According to r2SCAN-D4/SMD//B3LYP-D4, the aqueous cleavage of the P-F bond of [PH(O)2-F]⁻ by OH⁻ (3 further explicit waters, etchant at 1 mol/L, direct path with no adduct) (remark: this method missed its lab check; continuum solvation is poor at so high a charge) has a Gibbs free energy of association of the separated reactants into the reactant complex at 25 °C of 25.4 kJ mol⁻¹, a ΔG‡ relative to separated reactants (P-O forming, P-F breaking, 25 °C) of 79.4 kJ mol⁻¹ and a product-complex free energy at 25 °C, referenced to the free reactants of -43.1 kJ mol⁻¹. At the r2SCAN+rVV10 level, a gain peak (mostly the antisymmetric deformation of CH3 bonded to Si) in the infrared difference spectrum (after less before, reacting groups only, field normal to the surface, 20 cm-1 line width) of the step O-H* + SiMe3(NMe2) → O-SiMe3* + HNMe2 on silicon (100)-(2×1) surface with one OH group and one hydrogen atom per dimer and the groups lined up on one side of the row (1.2 nm² cell) (remark: not checked against measurements; this method's intensities are noisy on Si and Ge, and weak ones by twofold or more; the product may have lower forms) shows an increase in infrared intensity per cell (equivalent single line of the same height) of 4.8 km/mol. At the LAK ΔSCF on r2SCAN geometries level, an O atom (of a hydroxyl; neighbours In at 2.06 Å (which has 4 O), In at 2.30 Å (5 O); H at 0.968 Å; 0.97 Å from the defect) at interstitial H (charge +1; as a hydroxyl; nearest metals In at 2.6 Å, In at 2.6 Å, Zn at 3.7 Å, Zn at 3.7 Å and Zn at 3.8 Å) in InGaZnO4 in a low-density amorphous state at 4.75 g/cm³ (remark: a learned potential made the glass; without the cell's charged background, about 0.2 eV higher per unit of positive charge) shows an O 1s XPS binding energy shift vs. the mean over O atoms in the defect-free film of 1.63 eV. According to HSE06 on r2SCAN+rVV10 geometries, the anatase polymorph of TiO2 with 4 In and 4 Sb incorporated substitutionally at Ti sites for every 8 formula units (lowest arrangement found, stress-free, space group I-4m2) (remark: not checked against measurements) has a calculated energy band gap of 2.98 eV. According to r2SCAN+rVV10, the reaction [C4H10N]* + Hf(NMe2)4 → NMe2* + [C4H10N]Hf(NMe2)3 (Hf(NMe2)4 = tetrakis(dimethylamido)hafnium) at a full inhibitor layer of butylamine (bound by BuNH2 + OH* → C4H10N* + H2O; 4.2 per nm²), less one molecule per cell, on amorphous HfO2 surface with an OH density of 6.7 nm⁻² (1.19 nm² cell) (remark: not checked against measurements; from a constrained structure, not a true saddle; one patch of a glass that a learned potential made; the constraint may raise the top; the products lie above the transition state) has a transition-state energy referenced to the reactants at infinite separation of -0.09 eV. At the HSE06 ΔSCF on r2SCAN geometries level, an O atom (of a hydroxyl; neighbours In at 2.09 Å (which has 5 O), In at 2.17 Å (6 O); H at 0.980 Å; 0.98 Å from the defect) at interstitial H (charge +1; as a hydroxyl; nearest metals Zn at 2.3 Å, In at 2.6 Å, In at 2.8 Å, In at 2.9 Å and Zn at 3.2 Å) in amorphous In-Zn-O with In:Zn = 1:2 (remark: a learned potential made the glass; without the cell's charged background, about 0.2 eV higher per unit of positive charge) shows an O 1s XPS binding energy shift vs. the mean over O atoms in the defect-free film of 1.42 eV. According to LC-ωPBE-D3(BJ)/SMD//B3LYP-D4, the aqueous wet-etch step in which HF breaks the Si-Br bond of Si(SiH3)3-Br (a cluster model for silicon previously etched with a halogen) (no further explicit waters, etchant at 1 mol/L, direct path with no adduct) (remark: this method missed its lab check) has an activation free energy at 25 °C (largest rise from the reactants or any earlier minimum) of 164.6 kJ mol⁻¹ and a common logarithm of the transition-state theory (TST) rate per bond per second in 1 molar etchant at 25 °C of -16.0. At the r2SCAN level, an O atom (bonded to 2 Ga; 1.70 Å from the defect) at interstitial H (charge -1; as a hydroxyl; nearest metals Ga at 2.3 Å, Zn at 2.6 Å, Ga at 2.7 Å, Zn at 2.9 Å and Zn at 3.3 Å) in amorphous 1:3:2 indium-gallium-zinc oxide (remark: not checked against measurements; a learned potential made the glass; metals trap two of the electrons, and in HSE06 such forms are almost never as stable as charge +1; without the cell's charged background, about 0.2 eV higher per unit of positive charge; with the core hole its sign may differ) shows an initial-state contribution to the O 1s binding energy shift from the average over O atoms in the defect-free film of -0.27 eV and a change in the atom's initial-state O 1s binding energy on introducing the defect of 0.16 eV. At the HSE06-D3(BJ)//r2SCAN+rVV10 level, the reaction O-H* + Si2H6 → O-SiH3* + SiH4 on amorphous Si2N2O (1.7 NH2/nm², 3.4 OH/nm², 3.4 NH/nm²) (1.18 nm² cell) (remark: r2SCAN+rVV10 missed its lab check on barriers; its edge-sharing tetrahedra may be unusually reactive; one patch of a glass that a learned potential made; the slab has a lower form) shows a reaction barrier from the adsorbed state of 1.67 eV and a transition-state energy referenced to the reactants at infinite separation of 1.08 eV. According to r2SCAN+rVV10//rev-vdW-DF2, a SiH3 overlayer on the Si-terminated (011) face of PtSi (b < a < c axis setting) (1.58 nm² cell) (remark: not checked against measurements) has an average formation energy per adsorbed species at 7.6 per square nanometre, relative to SiH4 and H2 in the gas phase of -0.62 eV, an average formation energy per adsorbed species at 8.9 per square nanometre, relative to SiH4 and H2 in the gas phase of -0.35 eV and an average formation energy per adsorbed species at 10.1 per square nanometre, relative to SiH4 and H2 in the gas phase of -0.10 eV. At the a collision-limit estimate on r2SCAN-D4//PBE0-D3(BJ) level, the gas-phase reaction SiF3(OEt) → SiF3 + OEt (remark: not checked against measurements) shows an upper bound on log10(k∞/s⁻¹) at 200 °C of -34.4, an upper bound on log10(k∞/s⁻¹) at 300 °C of -24.9 and an upper bound on log10(k∞/s⁻¹) at 400 °C of -18.3. At the rev-vdW-DF2//r2SCAN+rVV10 level, Hf(NMe2)4 adsorbed on hydroxylated rutile SnO2(110), with 4.7 terminal OH and 4.7 bridging OH per nm² (coverage 0.78 per nm², reacted: HfC8H25N4 (with H from the surface, on O)) (remark: not checked against measurements; depends on the slab's thickness; other products may be lower) shows an E_ads for reactive adsorption from the gas phase (negative if exothermic) of -2.16 eV.